crystal & symmetry & theory & result \\
\hline
FeGaF6 & R-3 & hybrid DFT (HSE06) & calculated direct band gap 5.29 eV \\
Rb3(OH)3·2H2O & Pm & hybrid DFT (HSE06) & calculated direct band gap 5.64 eV \\
BiNOTh2 & P4_2/mmc, no. 131 & r2SCANh & calculated direct band gap 1.05 eV; D_calc 10.79 g/cm³; energy relative to the most stable decomposition products -72 meV atom⁻¹ \\
ZnRe2O8 (zinc perrhenate) & P-3m1, no. 164 & hybrid DFT (HSE06) & calculated direct band gap 5.51 eV \\
tetragonal CrF3Rb perovskite & I4/mcm, no. 140 & r2SCAN+U+rVV10 & calculated direct band gap 2.06 eV \\
AuRb3Si4 & Pmmn, no. 59 & hybrid DFT (HSE06) & calculated direct band gap 1.54 eV \\
P3ScSr3 & R3c, no. 161 & hybrid DFT (HSE06) & calculated direct band gap 1.85 eV \\
Na2SnS3 & Cc & DFT-PBEsol & calculated direct band gap 1.78 eV \\
Rb2LuInBr6 & P21 & hybrid DFT (HSE06) & calculated direct band gap 4.23 eV \\
Bi2La2PdPt & I-42d, no. 122 & r2SCANh & calculated direct band gap 0.42 eV; D_calc 10.02 g/cm³ \\
Cs3Pd(CN)3 & P-62m & hybrid DFT (HSE06) & calculated direct band gap 3.05 eV \\
CoFeO(PO4) & C2/c & DFT (r2SCAN) & calculated direct band gap 0.75 eV \\
N4Si2W & P6_3/mmc, no. 194 & hybrid DFT (HSE06) & calculated direct band gap 3.00 eV \\
AgCaO4V & Fdd2, no. 43 & r2SCAN+U & calculated direct band gap 2.53 eV \\
Li4TlRuO6 & C2 & DFT (r2SCAN) & calculated direct band gap 1.35 eV \\
Ag3KLi2S3 & P6_3/mcm, no. 193 & hybrid DFT (HSE06) & calculated direct band gap 1.80 eV \\
(H3O)Na3(SO4)2·H2O & P1, no. 1 & hybrid DFT (HSE06) & calculated direct band gap 7.00 eV \\
CdSb2Sr & Imm2, no. 44 & hybrid DFT (HSE06) & calculated direct band gap 0.52 eV \\
F4SnSr & P4/nmm, no. 129 & r2SCAN+rVV10 & calculated direct band gap 3.96 eV \\
NaOH (sodium hydroxide) & P2_1/c, no. 14 & r2SCAN+rVV10 & calculated direct band gap 4.63 eV \\
Al7O3N5 & R3m & hybrid DFT (HSE06) & calculated direct band gap 3.67 eV \\
RbAu (rubidium auride) & Fm-3m, no. 225 & hybrid DFT (HSE06) & calculated direct band gap 2.56 eV \\
Ba2BiIO3 & P2_1, no. 4 & hybrid DFT (HSE06) & calculated direct band gap 4.82 eV \\
TlInTe2 (thallium indium ditelluride) & I-4m2, no. 119 & hybrid DFT (HSE06) & calculated direct band gap 1.36 eV \\